DFT results

tetragonal lead(II) molybdate (space group I4₁/amd, no. 141), temperature: 900, bands: hse06, carriers: electrons, doping: 19 | phonons at Γ and the response to a field (r2SCAN) | static permittivity, as AMSET was given it: 23.7 | polar phonon's effective energy: 29 meV
Tm11S15 (space group C2/m) | r2SCAN | density: 6.44 g/cm³ | energy above competing phases: 19 meV/atom | states at Fermi level: 0.16 per eV per atom
(101̄1) hexagonal niobium diboride surface | r2SCAN | surface energy: 1.81 J/m²
orthorhombic SnRb₂Cl₂F₂ (space group Pnma, no. 62) | DD-r2SCANH with spin-orbit coupling | theoretical band gap: 6.80 eV
Ni15Ge2O19 (space group P-31m) | r2SCAN+U (remark: the magnetic order is undecided) | net moment: 0.17 μB per atom
Ga11O15N (space group P1), (001) surface | r2SCAN | surface energy: 1.26 J/m²
orthorhombic cupric chloride (space group Pbam, no. 55) | r2SCAN+rVV10 | frequency of the strongest infrared line: 281 cm⁻¹ | strength of the strongest infrared line: 173 km/mol per formula unit | strength per volume of all the infrared lines: 4.05 km/mol per Å³ | share of the strongest infrared line in the strength of all: 66 % | highest vibration at Γ, without the longitudinal shift: 326 cm⁻¹
tetragonal HgMg₃Te₄ (space group I4̄2m, no. 121), carriers: electrons | PBEsol, with HSE06's band energies | acoustic phonons' share of the electrons' resistance, to the nearest 5%: 0.00 % | electrons' density-of-states mass on HSE06's bands: 0.18 mₑ
tetragonal Ga₂Na₂SiP₄ (space group P4̄2₁m, no. 113) | r2SCAN | net moment: 0.00 μB per atom
monoclinic Nb₄C₃O₂ (space group C2/m, no. 12) | anisotropic Eliashberg theory in r2SCAN | superconducting temperature by anisotropic Eliashberg theory in r2SCAN: 4.5 K
cubic K₂CsAs (space group Fm3̄m, no. 225) | r2SCAN+rVV10 | net moment: 0.00 μB per atom
orthorhombic NbHoO₃ (space group Ima2, no. 46) | r2SCAN | volume: 12.5 Å³ per atom
trigonal GeSbTe (space group P3m1, no. 156), temperature: 300, bands: hse06, carriers: electrons, doping: 19 | AMSET without the carriers' screening of phonons (r2SCAN's bands fitted to HSE06's, with spin-orbit coupling) | mobility of electrons at 300 K by AMSET: 1010 cm²/(V s) | mobility of electrons at 300 K by AMSET along the second-best axis: 726 cm²/(V s) | share of polar phonons in the pure crystal's scattering of electrons at 300 K: 65 % | rate at which polar phonons scatter electrons in the pure crystal at 300 K: 8.2 per ps | mobility with 10¹⁹ electrons per cm³ at 300 K by AMSET: 846 cm²/(V s) | conductivity with 10¹⁹ electrons per cm³ at 300 K by AMSET: 1426 S/cm
monoclinic MoHg₃O₄ (space group C2/c, no. 15) | r2SCAN+rVV10 | energy of formation: -1.17 eV per atom
CaPbSnTe3 (space group Imm2) | r2SCAN+rVV10 | volume: 32.9 Å³ per atom
Cs3BiTe3 (space group P213), temperature: 300 | r2SCAN+rVV10 | lattice thermal conductivity in its best direction at 300 K by the Boltzmann equation in r2SCAN: 0.18 W/(m K) | mean lattice thermal conductivity with one isotope of each element at 300 K by the Boltzmann equation in r2SCAN: 0.18 W/(m K) | share of the heat-carrying phonons' scattering that is by four-phonon collisions at 300 K by the Boltzmann equation in r2SCAN: 11.0 % | free path beyond which half of the heat is carried at 300 K by the Boltzmann equation in r2SCAN: 9.4 nm | lattice thermal conductivity along a at 300 K by the Boltzmann equation in r2SCAN: 0.18 W/(m K) | lattice thermal conductivity along b at 300 K by the Boltzmann equation in r2SCAN: 0.18 W/(m K)